Computed values

Calculations on an O atom (bonded to 1 In and 2 Ga at 1.86 to 2.06 Å) in amorphous In-Ga-Zn-O (In:Ga:Zn = 1:2:1) (pristine, quenched model 4) with r2SCAN (remark: such values missed their lab check; a learned potential made the glass) yield a C_Q(¹⁷O) of 4.37 MHz and an electric field gradient asymmetry parameter of 0.23.
Calculations on the Co_3 cluster on α-cristobalite SiO2(101) with 4.9 Si-CH3 groups per nm² with r²SCAN+rVV10 (remark: this method missed its lab check; reactions weren't searched for, so a lower one may exist) yield an energy of the configuration with broken surface bonds relative to the lowest-energy intact one of -1.40 eV.